beta-Ga2O3 (C2/m, monoclinic), Si–vacancy complex (Si_Ga–V_Ga), charge -1, spin 1/2, on the Ga site with 4 O at a mean 1.84 Å and the Ga site with 4 O at a mean 1.84 Å, about Cs symmetry, nucleus: Ga with 6 O at 1.91 to 2.12 Å, 2.01 Å from the atom with the most spin; DD-PBE0 on HSE06 geometries (remark: this charge is never the stable one; the isotropic part lacks core polarization); isotropic hyperfine parameter a(⁶⁹Ga) -78.6 MHz; axial hyperfine coupling constant b of ⁶⁹Ga (with A∥ = a + 2b) 0.74 MHz
GaN, Fe–vacancy complex (Fe_Ga–V_N), charge +3, spin 5/2, about C3v symmetry, nucleus: Ga with 4 N at 1.91 to 2.00 Å and 1 Fe at 2.71 Å, 2.71 Å from the atom with the most spin, mean of 3 alike; r2SCAN on HSE06 geometries (remark: the isotropic part lacks core polarization; in a test radical the isotropic part was over 25% off the all-electron value); isotropic hyperfine parameter a(⁶⁹Ga) 2.33 MHz; axial hyperfine coupling constant b of ⁶⁹Ga (with A∥ = a + 2b) 1.08 MHz
InGaZnO4 (P2/m, monoclinic), Hf–vacancy complex (Hf_In–V_Ga), Ga and Zn ordered in rows, charge -1, spin 1/2, on the In site with 6 O at a mean 2.19 Å, about C1 symmetry, nucleus: Ga with 5 O at 1.80 to 2.17 Å, 2.17 Å from the atom with the most spin; r2SCAN on HSE06 geometries (remark: the isotropic part lacks core polarization; in a test radical the isotropic part was over 25% off the all-electron value); isotropic hyperfine parameter a(⁶⁹Ga) -44.2 MHz; axial hyperfine coupling constant b of ⁶⁹Ga (with A∥ = a + 2b) -1.05 MHz
GaAs, interstitial C, charge 0, spin 1, about Cs symmetry, nucleus: Ga with 1 C at 1.97 Å and 3 As at 2.43 to 2.54 Å, 1.97 Å from the atom with the most spin, the higher in isotropic coupling's size of 2 such; HSE06 (remark: the isotropic part lacks core polarization); isotropic hyperfine parameter a(⁶⁹Ga) 78.2 MHz; axial hyperfine coupling constant b of ⁶⁹Ga (with A∥ = a + 2b) 4.23 MHz
GaP, gallium–phosphorus divacancy (V_Ga–V_P), charge -1, spin 1/2, about Cs symmetry, nucleus: Ga with 3 P at 2.31 to 2.32 Å, 4.21 Å from the atom with the most spin; DD-PBE0 on HSE06 geometries (remark: this charge is never the stable one; the isotropic part lacks core polarization); isotropic hyperfine parameter a(⁶⁹Ga) 54.8 MHz; axial hyperfine coupling constant b of ⁶⁹Ga (with A∥ = a + 2b) 26.5 MHz